Simulation summary

Within r²SCAN, NbW6Al in P4/mmm is found to have a volume per atom of 16 Å3/atom.

Within LAK, CsYS2 in R-3m is found to have a volume per atom of 30 Å3/atom.

Rb2PbTe2 in Ibam was studied in HSE, where its volume per atom equals 48 Å3/atom.

IrNi3Ge2Si2 in Pm (-2.4% uniaxial strain along [001]) was studied in GGA-PBEsol, where its volume per atom equals 13 Å3/atom.

Within r2SCAN+D3(BJ), C10H8As3O6Ta in C2 is found to have a volume per atom of 13 Å3/atom.

Within PET-MAD-S 1.6 (machine-learned potential), MgHfZrAg in P4mm is found to have a volume per atom of 21 Å3/atom.

Within GGA-PBEsol, Ag3Cu3Pt in Cmcm (+1% biaxial strain in the (100) plane) is found to have a volume per atom of 14 Å3/atom.

BaPbAu2As2 in P-3m1 was studied in PET-OMAD-S (machine-learned potential), where its volume per atom equals 25 Å3/atom.